Simulation summary

HSE06 run on YZn2Ge2 [Cmcm], (110) surface, 7.8 Å film finished: density of states within about 0.2 eV of the Fermi energy = 0.320 states/eV per atom
r2SCAN run on V2GeO6(100) surface [C2/m, monoclinic], slab thickness = 13.8 Å finished: density of states within about 0.2 eV of the Fermi energy = 0.208 states/eV per atom, spin polarization around the Fermi energy = 100 %, maximum spin magnetic moment on a single atom = 0.980 Bohr magnetons